First-principles data

We ran r2SCAN ΔSCF on r2SCAN+rVV10 geometries on a surface Ti atom (bonded to 3 O, and to O of the adsorbate; 0.6 Å above the adsorbate-free surface's top heavy atom) beside intact adsorbed OH on TiN(111) with a complete O monolayer at the would-be N positions and 1/3 ML of H bound to O (areal coverage of 1.08 per square nanometer) (remark: its lab check passed, but had no case like this; an idealized termination; its calibration, in a metal, may not carry over; at best metastable, as a reacted form is lower; a bond of the surface opens) and found that its Ti 2p3/2 XPS peak position on a Fermi-referenced binding-energy scale calibrated with one measured line is 455.98 eV. We ran PBEsol ΔSCF on r2SCAN geometries on the mean line of the regular Ti atoms inside the electrode in a stack of amorphous HfO2 between TiN(001) electrodes with 5.2 more O per nm² (remark: one small model of the interface; the stack has a lower, rebuilt form) and found that its Fermi-level-referenced Ti 2p3/2 binding energy (calibrated with one measured line) is 455.51 eV. When the mean line of the regular Ti atoms inside the electrode in a stack of metal-insulator-metal stack (amorphous ZrO2, TiN(001) electrodes) is calculated with PBEsol ΔSCF on r2SCAN geometries (remark: one small model of the interface; the stack has a lower, rebuilt form), the Fermi-level-referenced Ti 2p3/2 binding energy (calibrated with one measured line) is 455.57 eV. We ran PBEsol ΔSCF on r2SCAN geometries on a Ti atom (bonded to 1 O at 2.00 Å and 5 N at 2.08 to 2.28 Å; in the electrode's outer plane) in a stack of metal-insulator-metal stack (amorphous SiO2, TiN(001) electrodes, O excess of 1.7 atoms/nm²) (remark: atoms' shifts narrowly missed their lab check; one small model of the interface) and found that its Fermi-level-referenced Ti 2p3/2 binding energy (calibrated with one measured line) is 456.21 eV, its relative Ti 2p binding energy (mean line inside the electrode set to zero) is 0.67 eV, its initial-state contribution to the Ti 2p core-level shift relative to the mean line inside the electrode is 0.77 eV and its final-state effect on the titanium 2p binding energy relative to the average inside the electrode is -0.10 eV. We ran LAK ΔSCF on r2SCAN geometries on a Ti atom (bonded to 6 N at 2.11 to 2.17 Å; 4.3 Å into the electrode from the electrode's outer plane) in a stack of metal-insulator-metal stack (amorphous Al2O3, TiN(001) electrodes, O excess of 5.2 atoms/nm²) (remark: atoms' shifts narrowly missed their lab check; one small model of the interface; the stack has a lower, rebuilt form) and found that its Fermi-level-referenced Ti 2p3/2 binding energy (calibrated with one measured line) is 454.91 eV and its relative Ti 2p binding energy (mean line inside the electrode set to zero) is 0.00 eV. We ran RPBE ΔSCF on r2SCAN+rVV10 geometries on a surface Ti atom (bonded to 8 Si, and to Cl and Zr of the adsorbate; level with the adsorbate-free surface's top heavy atom; one of 2 alike) beside intact adsorbed ZrCl4 on clean C54-TiSi2(001) (areal coverage of 0.64 per square nanometer) (remark: its lab check passed, but had no case like this; the thin slab distorts; the surface is metastable, as it has a lower form; partly dissociated, with a bond stretched by over 18%; its calibration, in a metal, may not carry over) and found that its Ti 2p3/2 XPS peak position on a Fermi-referenced binding-energy scale calibrated with one measured line is 453.95 eV. We ran PBEsol ΔSCF on r2SCAN geometries on a Ti atom (bonded to 4 N at 1.98 to 2.11 Å and 1 O at 2.22 Å; 3.4 Å from the defect's centre; in the electrode's outer plane against the amorphous HfO2) at Al on N's site (2.3 Å into the amorphous HfO2 from the electrode's outer plane) in a stack of amorphous layers of HfO2 and SiO2 between TiN(001) contacts with 1.7 × 10¹⁴ cm⁻² of additional oxygen (remark: atoms' shifts narrowly missed their lab check; one small model of the interface; includes a wider rearrangement of the stack; atoms move off their sites) and found that its Fermi-level-referenced Ti 2p3/2 binding energy (calibrated with one measured line) is 455.37 eV, its Ti 2p core-level shift relative to the mean binding energy inside the defect-free electrode is -0.21 eV, its initial-state Ti 2p CLS vs. the mean electrode-interior line without the defect is -0.19 eV and its final-state contribution to the Ti 2p core-level shift relative to the mean line inside the electrode without the defect is -0.02 eV. We ran PBEsol ΔSCF on r2SCAN+rVV10 geometries on a Ti atom (in Cl2Ti; bonded to 2 Cl, and to 4 Ir of the surface) of the adsorbed product of the step TiCl3* → TiCl2* + Cl* (earlier: TiCl4 dissociates at its bond to Cl) on bare Ir(111) (coverage 0.98 per nm²) (remark: its lab check passed, but had no case like this; its calibration, in a metal, may not carry over; the product may have lower forms; less sure for a transition metal in a compound) and found that its Ti 2p3/2 XPS peak position on a Fermi-referenced binding-energy scale calibrated with one measured line is 454.66 eV.